First-principles data

compound  space group  method  remark  net moment [μB per atom]  experiment
AsCl3  P212121, orthorhombic  r2SCAN+D4  -  0.00  -
BaMgMnBi2  P3m1  r2SCAN  -  0.00  -
LiGe2VO6  C2/c, monoclinic  r2SCAN+U+rVV10  -  0.00  -
NdPtSn  P-62m  PBE  4f moments left out  0.00  -
LiScCrSe3  P6322, hexagonal  r2SCAN+rVV10  -  0.67  -
Rb3Au3Sb2  R-3m, rhombohedral  r2SCAN+rVV10  -  0.00  -
SrRh2  Fd-3m, cubic  PBEsol  -  0.00  -
Rb2NaCeI6  Fm-3m, cubic  r2SCAN+U  the magnetic order is undecided  0.10  -
Li3Ag2FeCl8  P-3m1, trigonal  r2SCAN+U  -  0.00  -
Si2H(OH)  Cm, monoclinic  PBE  -  0.00  -
CdMn3S4  Cmmm  r2SCAN  -  0.00  -
CsAgPdTe2  P2/m, monoclinic  r2SCAN  -  0.00  -
BaCoF5  P21, monoclinic  r2SCAN  -  0.00  -
LaCoO3  R3m, rhombohedral  r2SCAN+U  the magnetic order is undecided  0.40  LaCoO3 (phase not stated): saturation moment per atom = 0.12 μB (10 K, tensile-strained epitaxial film on LSAT(110), magnetization curve)
Cr2W2N5  I4/mmm  r2SCAN  -  0.00  -
LuAg2Al  Fm-3m, cubic  r2SCAN  -  0.00  -
BaTi2As2O  P4/mmm, tetragonal  PBE  -  0.00  -
NaBC2O6  C2221, orthorhombic  r2SCAN  -  0.00  -
Cs3LaBr6  R-3c, rhombohedral  r2SCAN  -  0.00  -
CuFe2O4  P1, triclinic  r2SCAN  -  0.71  CuFe2O4 (phase not stated): saturation moment per atom = 0.186 μB (0 K, annealed at 360 °C)
Tl5Tm2Bi3Te10  R-3m, rhombohedral  r2SCAN+rVV10  4f moments left out  0.00  -
VReRuGe  F-43m, cubic  r2SCAN  -  0.00  -
NbNi2Rh  Pmmn  r2SCAN  -  0.00  -
PbSb2O6-type CaSb2O6  P-31m  r2SCAN  -  0.00  -